Simulation summary

ScCuIn (P63/mmc) | HSEsol | bulk modulus B 91 GPa
AlB4P3As2 (R3m, No. 160), 1.5 GPa | r2SCAN | lowest zone-centre optic mode frequency (negative when imaginary) 91.54 1/cm